Q: What does harmonic transition-state theory on r2SCAN+rVV10//rev-vdW-DF2 give for the reaction Ir(MeCp)(chd)* → Ir(chd)* + (MeCp)* on Ir(211) precovered with 1.6 (MeCp) per nm² (1.82 nm² cell, chd: 1,3-cyclohexadiene) (remark: the same calculation in rev-vdW-DF2 missed its lab check on clean surfaces' barriers; may be too fast, as any rise to the separated fragments isn't counted)?
A: The log10 of the unblocked reaction probability per gas-surface encounter at 300 °C (no blocking by the layer) is 0.0.

Task: estimate the harmonic transition-state theory on optB88-vdW//rev-vdW-DF2 result for HCHO* → CH2* + O* on Ru(0001) precovered with 1.3 dmpd nm⁻² (1.59 nm² cell, dmpd: 2,4-dimethylpentadienyl) (remark: the same calculation in rev-vdW-DF2 missed its lab check on clean surfaces' barriers; any barrier to entering the layer is left out).
Answer: log10 of the unblocked reaction probability per gas-surface encounter at 300 °C (no blocking by the layer) -0.6

Task: estimate the harmonic transition-state theory on RPBE//rev-vdW-DF2 result for Mo((CH3)3CN)2(N(CH3)2)2* → Mo(CH3C(CH2)(CH3)N)((CH3)3CN)(N(CH3)2)2* + H* on Mo(321) with 5.4 CO/nm² preadsorbed (1.67 nm² cell) (remark: may be too fast, as any rise to the separated fragments isn't counted).
Answer: log10 of the unblocked reaction probability per gas-surface encounter at 300 °C (no blocking by the layer) -30.4

Q: What does harmonic transition-state theory on RPBE//rev-vdW-DF2 give for the reaction Rh(cod)(Cp)* → Rh(cyclo[CCHCHCHCH])(cod)* + H* on Rh(211) precovered with 7.3 CO per nm² (1.78 nm² cell, cod: 1,5-cyclooctadiene) (remark: may be too fast, as any rise to the separated fragments isn't counted)?
A: The log10 of the unblocked reaction probability per gas-surface encounter at 300 °C (no blocking by the layer) is -39.6.